DFT results

HSE06 gives niobium on the tellurium site (site 1 of 2) in a sheet of Te2As2S (1/12 substitution) (remark: doubtful: it includes the strain energy of another functional's geometry) a ΔE_sub of -0.47 eV. r2SCAN gives a (110)-oriented surface of MgNbCo2 in Fm-3m (d_slab = 8.4 Å) a total magnetic moment per atom of 0.37 μ_B/atom. PBEsol gives FrLi2P in Pmmn a bulk modulus B_0 of 22 GPa. HSE06 predicts that germanium on the indium site (site 2 of 3) in In3GaAl2As6 in Cm (1/9 substitution) has a theoretical largest spacing between adjacent energy levels near the Fermi level of 0.870 eV and a theoretical HOMO-LUMO gap of 0.000 eV.